First-principles data

When LaCuAl3 [Fmm2, #42] is calculated with DFT (PBEsol), the Debye temperature from elastic constants is 421.3 K.
When the neutral P vacancy (site 1 of 3) in In2Ga3P5 [C2, #5] (30-atom cell) is calculated with DFT (r2SCAN), the mean radial shift ⟨Δr⟩ of the defect's first neighbours (negative if inward) is -0.181 angstrom and the maximum host-atom displacement is 0.712 angstrom.
When neutral H in an interstitial position in Pd4Au2Ag [P1, #1] (28-atom cell, from the pure elements) is calculated with hybrid DFT (HSE06) (remark: doubtful: it includes the strain energy of another functional's geometry), the defect formation enthalpy ΔHf is -0.3 eV.
When Au substituting for Si (site 2 of 4) in SiO2 [P1] (1 in 8) is calculated with revTPSS, the total magnetization of the cell is 1 μB, the maximum spin magnetic moment on a single atom is 0.502 μB and the median optical transition energy is 10.23 eV.
When MgInBi [Pnma, #62] is calculated with DFT (r2SCAN), the cell parameter a is 8.102 angstrom, the lattice parameter b is 5.011 angstrom and the cell parameter along the c axis is 8.432 angstrom.
We ran HISS on the (100) surface of Si7C [I-42m] (5.2 Å film) and found that its ionisation energy is 4.6 eV.
We ran MS0 on a two-dimensional structure of VSn2Se6 [P-31m, #162] (2 layers) (remark: doubtful: the cells may differ in a second way, such as a distortion that only some of them made, so their differences needn't come from the stated change) and found that its near-Fermi-level density of states (DOS, window half-width ≈ 0.2 eV) is 0.238 states/eV per atom.
When Cl substituting for Te (next to 1 Cd and 3 Zn) in Cd3HgZn2Te6 [Pm] (1 in 12) is calculated with MACE-MPA-0 (machine-learned potential), the substitution energy is -0.1 eV.
We ran r²SCAN+D3(BJ) on the neutral Zn vacancy (next to 4 Al and 8 Zn) in Zn7Al [C2/m, #12] (32-atom cell) and found that its near-Fermi-level density of states (DOS, window half-width ≈ 0.4 eV) is 0.300 states/eV per atom.
We ran DFT (PBEsol) on the neutral Ag vacancy (site 3 of 5) in PdAu3Ag5Sn3 [P3m1, #156] (48-atom cell) and found that its near-Fermi-level density of states (DOS, window half-width ≈ 0.4 eV) is 0.344 states/eV per atom.
When Mg substituting for Pt in Ti3Pt [Pm-3n] (1 in 8) is calculated with DFT (PBEsol), the substitution energy is 3.6 eV.
We ran hybrid DFT (HSE06) on the (010) face of Sr2PbSnO6 [P2_1/c, #14] (5.9 Å film) and found that its ionisation energy is 6.2 eV.